Computed values

Ga substituting for Al in Cu3AlTe4 (space group P-43m) (1 in 4) was studied in r2SCAN meta-GGA, where its density of states N(E) averaged over approximately EF ± 0.4 eV equals 0.493 states/eV per atom.
The (001) surface plane of Ni4Sn6Y (space group #121) (film thickness 4.6 Å) was studied in r2SCAN+rVV10, where its γ_surf equals 1.11 J/m2.
Nb-site Mo in C3HfNb2 (space group #164) (1 out of 8) was studied in PET-MAD-S 1.6 (machine-learned potential), where its energy of substitution equals 1.53 eV.
A neutral O vacancy (5-fold site) in SrTcO3 (space group Imma) (30-atom cell, from the pure elements) was studied in MACE-MPA-0 (machine-learned potential), where its defect formation energy equals 4.54 eV.